Simulation summary

amorphous SiO2 (4.1 F nm⁻²), ligand transfer F* + B(CH3)3 → CH3* + BF(CH3)2, which hands CH3 to a top Si atom (originally bonded to 3 O and 1 F), A = 1.45 nm² per surface cell by transition-state theory on RPBE//r²SCAN+rVV10 (remark: r2SCAN+rVV10 missed its lab check on barriers; one patch of a glass that a learned potential made; the surface is metastable, as it has a lower form) -> log10 of the rate of crossing the barrier in s⁻¹ (from the gas at 1 Torr, per free site, 150 °C) -27.6, log10 of the rate of crossing the barrier in s⁻¹ (from the gas at 1 Torr, per free site, 250 °C) -22.4, log10 of the rate of crossing the barrier in s⁻¹ (from the gas at 1 Torr, per free site, 350 °C) -18.8
NH2/NH-terminated β-Si3N4(0001) (6.0 NH2/nm², 6.0 NH/nm²), etch step (*N)2(*NH)Si(CH3) + HCl(g) → (*N)2(*NH)SiCl + CH4(g) (HCl replacing CH3), 1.50 nm² slab model by transition-state theory on RPBE//r²SCAN+rVV10 (remark: r2SCAN+rVV10 missed its lab check on barriers; a higher saddle may lie on the way; the saddle may be that of another motion; this method's largest rise lies between other states) -> log10 of the rate of crossing the barrier in s⁻¹ (from the gas at 1 Torr, per free site, 250 °C) -9.8, log10 of the rate of crossing the barrier in s⁻¹ (from the gas at 1 Torr, per free site, 600 °C) -4.3
Si(100)-(2×1):I with one I per dimer atom, etch step (*Si)2(*SiI)SiI + HF(g) → (*Si)2SiIF + *SiHI (HF breaking the Si-Si dimer bond), 1.18 nm² slab model by transition-state theory on HSE06-D3(BJ)//r²SCAN+rVV10 (remark: r2SCAN+rVV10 missed its lab check on barriers; a higher saddle may lie on the way; a lower path may exist; includes the strain of a crowded layer) -> log10 of the rate of crossing the barrier in s⁻¹ (from the gas at 1 Torr, per free site, 25 °C) -34.7, log10 of the rate of crossing the barrier in s⁻¹ (from the gas at 1 Torr, per free site, 250 °C) -18.6, log10 of the rate of crossing the barrier in s⁻¹ (from the gas at 1 Torr, per free site, 600 °C) -9.8, log10 of the rate constant of crossing the barrier in s⁻¹ (from the adsorbed state, 25 °C) -29.3, log10 of the rate constant of crossing the barrier in s⁻¹ (from the adsorbed state, 250 °C) -11.9
Ge(110) surface with each topmost Ge atom bonded to one H atom, etch step Cl2(g) → Cl (on a further Ge) + Cl (on the site's own Ge), with the surface's Ge-Ge and Ge-Ge parted, and Ge-H formed (the first reaction of Cl2 near the Ge-Ge chain bond of (*Ge)(*GeH)2GeH), 1.36 nm² slab model by transition-state theory on HSE06-D3(BJ)//r²SCAN+rVV10 (remark: r2SCAN+rVV10 missed its lab check on barriers; a lower path may exist; another bond may react more easily) -> log10 of the rate of crossing the barrier in s⁻¹ (from the gas at 1 Torr, per free site, 25 °C) -10.5, log10 of the rate of crossing the barrier in s⁻¹ (from the gas at 1 Torr, per free site, 250 °C) -4.4, log10 of the rate of crossing the barrier in s⁻¹ (from the gas at 1 Torr, per free site, 600 °C) -1.1, log10 of the rate constant of crossing the barrier in s⁻¹ (from the adsorbed state, 25 °C) -3.7, log10 of the rate constant of crossing the barrier in s⁻¹ (from the adsorbed state, 250 °C) 3.5